DFT results

monoclinic Mg3AsClI2 (Pm) / r²SCAN / static dielectric constant: 7